DFT results

the reaction AlI2* + CuI* → AlI3* + Cu* on Al-terminated θ-CuAl2(001)
functional: r2SCAN+rVV10//rev-vdW-DF2
remark: this method puts whole depositions too far uphill; the surface itself rearranges
reaction energy with each species adsorbed separately: 0.28 eV

amorphous indium gallium zinc oxide with an atomic ratio of In:Ga:Zn = 1:3:2, Zn atom (bonded to 4 O; 3.38 Å from the defect) at interstitial H (charge -1; as a hydroxyl; nearest metals Ga at 2.4 Å, In at 2.7 Å, In at 2.8 Å, Ga at 3.1 Å and Zn at 3.4 Å)
functional: DFT (r2SCAN)
remark: such values missed their lab check; a learned potential made the glass; metals trap two of the electrons, and in HSE06 such forms are almost never as stable as charge +1
⁶⁷Zn C_Q: 40.5 MHz
asymmetry parameter η of the electric field gradient tensor: 0.60

reaction SiF3(NCO)(g) → SiF2(NCO)(g) + F(g)
functional: B2GP-PLYP-D3(BJ)//ωB97X-D3(BJ)
remark: not checked against measurements
BDE(0 K): 6.94 eV

zinc monoxide, Fe atom occupying a Zn lattice site (Fe_Zn), charge +1, spin 5/2, about C3v symmetry, nucleus: Zn with 4 O at 1.95 to 2.03 Å, 3.26 Å from the atom with the most spin, mean of 9 alike
functional: hybrid DFT (HSE06)
remark: the isotropic part lacks core polarization
⁶⁷Zn Fermi contact parameter a: 0.42 MHz
axial hyperfine parameter b(⁶⁷Zn) (where A∥ = a + 2b): 0.20 MHz

InGaZnO4 (R3m) with Si on 4% of the In sites (4.9×10²⁰ cm⁻³), crystal with Ga and Zn in separate layers, periodic array of neutral dopants, at the undoped r2SCAN lattice, no spin-orbit coupling
functional: TASK on r2SCAN geometries
remark: not checked against measurements
penetration of the Fermi level into the rigid conduction band of the undoped host filled with as many electrons: 0.714 eV
rigid-band DOS at E_F of the host at the same n-type carrier concentration: 1.2e+21 per eV per cm³

octafluorocyclobutane adsorbed on α-cristobalite SiO2(101) with 4.9 single silanols per nm², not dissociated, surface concentration 0.61E14 cm-2
functional: HSE06-D3//r2SCAN+rVV10
remark: the same calculation in r2SCAN+rVV10 missed its lab check
adsorption energy (negative if bound): -0.34 eV

adsorbate-free Ir (111) facet, C atom (bonded to 3 H and C; one of 2 alike) of intact adsorbed acetone, coverage = 0.98/nm2
functional: PBEsol ΔSCF on r2SCAN+rVV10 geometries
C 1s core-electron binding energy (CEBE) from E_F on a scale anchored to one measured line: 284.62 eV

monoclinic hafnium dioxide (space group P2_1/c), Re atom occupying a Hf lattice site (Re_Hf), μ_tot(q = +2) = 1 μB, μ_tot(q = +1) = 2 μB
functional: hybrid DFT (HSE06)
remark: the host also self-traps holes; such values missed their lab check
0 K emission peak width (FWHM) for capture of a VBM hole by the +1 charge state: 0.50 eV

perovskite (SrTiO3)_4 cell with La occupying 2 of the Sr positions and 1 more left vacant, lowest arrangement found, stress-free, space group Amm2, pseudocubic axes a ≤ b ≤ c
functional: DFT (LDA)
remark: the same calculation in PBEsol on the r2SCAN+rVV10 structure missed its lab check
aa component of the electronic dielectric tensor: 6.41
ε_∞ along b: 6.41
electronic (ion-clamped) permittivity along c: 6.32

bare Mo(110) versus α-cristobalite SiO2(101) with 4.9 Si-H per nm², initial uptake of MoCl5 after the inhibitor (dimethylamino)trimethylsilane (100 Pa; a full layer wherever it stays), precursor partial pressure 10 Pa
functional: transition-state theory on optB88-vdW//r2SCAN+rVV10 (no better than guessing on published processes)
remark: r2SCAN+rVV10 missed its lab check on sticking probabilities; first steps on ideal surfaces, not a film's selectivity; the limits are for a further step that takes 1 s or no time; this approach missed its lab check on selectivity; uptake on Mo(110) may be too high
lower limit of log10 of the uptake rate on Mo(110) over that on H-terminated cristobalite (250 °C): 8.5
lower limit of log10 of the uptake rate on Mo(110) over that on H-terminated cristobalite (400 °C): 7.6
lower limit of log10 of the uptake rate on Mo(110) over that on H-terminated cristobalite (550 °C): 7
upper limit of log10 of the uptake rate on Mo(110) over that on H-terminated cristobalite (250 °C): 13.1
upper limit of log10 of the uptake rate on Mo(110) over that on H-terminated cristobalite (400 °C): 11.3
upper limit of log10 of the uptake rate on Mo(110) over that on H-terminated cristobalite (550 °C): 10.0

Si(100)-(2×1) with 0.5 ML NH2 and 0.5 ML H (one of each on every dimer, NH2 all on one side of the row), band of the Si-N stretch of NH bonded to Mo and Si (mixed with the Mo-N stretch of NH bonded to Mo and Si; motion of the slab's own bonds; one mode per cell) at the reacting site after the step N-H* + MoO2Cl2 → N-MoO2Cl* + HCl, A_cell = 1.2 nm²
functional: rev-vdW-DF2
remark: the product may have lower forms
harmonic frequency: 574 1/cm

abstraction reaction GaF3 + CH3 → GaF2 + CH3F in the gas phase
functional: CCSD(T)//ωB97X-D3(BJ)
remark: the same calculation in ωB97M-V missed its lab check on activation energies; a large T1 diagnostic; its basis overbinds saddles with such heavy atoms, so the barrier is probably too low
Δ‡H at 298 K (doublet PES, referenced to separated reactants): 132.8 kJ/mol

the aqueous oxidation of the Si-B bond of SiH2(OH)-BH3⁻ (a cluster model of boron-doped silicon) by HO2⁻, 3 further explicit waters, etchant at 1 mol/L, an alternative to the lowest path found, multistep oxidation
functional: ωB97M-V/C-PCM//B3LYP-D4
remark: this method missed its lab check; continuum solvation is poor at so high a charge
Gibbs energy of activation at 25 °C taken as the largest increase from the reactants or any preceding minimum: 89.0 kJ/mol

cobalt monoaluminide (space group Pm-3m), substrate-free layer, 0.8 nm thick, parallel to the (110) plane, 4-atomic-layer-thick film
functional: DFT-PBEsol
remark: this method missed its lab check on elements' work functions
work function: 4.95 eV

tetragonal P42/nmc phase of Hf0.5Zr0.5O2 with W substituting on 12.5% of the cation sublattice, charge-balanced by vacancies on 6.25% of the cation sites, zero external stress, random alloy modelled by one Zr14Hf12W4O64 SQS
functional: r2SCAN+rVV10
remark: the tetragonal cell is distorted, and is tetragonal only on average
average Born effective charge of W: 6.60 e
average Born effective charge of Hf: 5.33 e
average Born effective charge of Zr: 5.39 e
average Born effective charge of O: -2.59 e

the reaction CNH2* → NH2* + C* on Ni/Si-terminated NiSi(111)
functional: r2SCAN+rVV10//rev-vdW-DF2
remark: the same calculation in rev-vdW-DF2 missed its lab check
energy barrier for the surface reaction from the adsorbed initial state: 0.91 eV

gas-phase dissociative ionization e⁻ + Mo(MeCp)(CO) → Mo(CO)⁺ + MeCp + 2 e⁻
functional: PBE0-D3(BJ)//ωB97X-D3(BJ)
remark: not checked against measurements; a ground state's spin is unsure
thermochemical reaction threshold ΔE(0 K): 10.40 eV

gas-phase reaction SiCl(CH3)3 → SiCl(CH3)2 + CH3
functional: a collision-limit estimate on ωB97M(2)//PBE0-D3(BJ) with Lindemann falloff
remark: not checked against measurements
log10 of the upper-bound first-order rate constant (s⁻¹) at 300 °C under 100 Pa of N2: -17.0

polar orthorhombic (space group No. 29) HfO2 with Ca on 3.12% of cation sites, compensating V_O on 1.56% and uncompensated V_O on 1.56% of O sites, zero external stress, random alloy modelled by one Hf31CaO62 SQS
functional: r2SCAN+rVV10
unit-cell volume per cation site: 33.18 Å3
mean polar shift of the anions from ideal fluorite positions: 0.279 Å

Ti_Hf at the 180° domain wall on (100) in polar orthorhombic HfO2 (space group Pca2_1), tetragonal mode preserved across the wall, polar layers in registry, charge state 0, defect at (0, 0, 0) in the nonpolar parent cell, one defect per 51 Å² of wall
functional: LDA on r2SCAN+rVV10 geometries
remark: not checked against measurements; the fixed cell favours places midway through a step
defect-to-DW binding energy (positive means attraction): 0.139 eV

amorphous gallium zinc oxide with an atomic Ga:Zn ratio of 1:1, O atom (bonded to 3 Zn; 2.57 Å from the defect) at interstitial H (charge -1; as H on metal; nearest metals Zn at 1.7 Å, Zn at 1.9 Å, Zn at 2.3 Å, Zn at 2.8 Å and Zn at 3.0 Å)
functional: DFT (r2SCAN)
remark: not checked against measurements; a learned potential made the glass; usually not the lowest form at this charge; includes a lasting rearrangement of the glass; without the cell's charged background, about 0.2 eV higher per unit of positive charge; with the core hole its sign may differ
O 1s binding energy shift without final-state effects, relative to the O average in the defect-free film: -0.61 eV
O 1s binding energy shift in the initial-state approximation, relative to the same atom without the defect: -0.20 eV

zincblende GaN with 50% Y cation substitution, zero external stress, random alloy modelled by one Ga24Y24N48 SQS
functional: HSE06 on r2SCAN+rVV10 geometries
remark: not checked against measurements
total energy relative to the wurtzite structure: 138.6 meV per formula unit

amorphous In-Ga-Zn oxide (In:Ga:Zn = 5:1:6), Zn atom (neighbours O at 1.89, 1.95 and 2.05 Å; H at 1.67 Å; nearest metal In at 2.91 Å; 1.67 Å from the defect) at interstitial H (charge -1; as H on metal; nearest metals Zn at 1.7 Å, Zn at 1.8 Å, In at 2.6 Å, In at 2.9 Å and Ga at 3.0 Å)
functional: DFT (r2SCAN)
remark: not checked against measurements; a learned potential made the glass; usually not the lowest form at this charge; without the cell's charged background, about 0.2 eV higher per unit of positive charge; with the core hole its sign may differ
Zn 1s binding energy shift without final-state effects, relative to the Zn average in the defect-free film: 0.43 eV
Zn 1s binding energy shift in the initial-state approximation, relative to the same atom without the defect: 0.18 eV

(21-34) twin interface in hcp Ru
functional: DFT (r2SCAN)
minimum Ru-Ru distance: 2.41 Å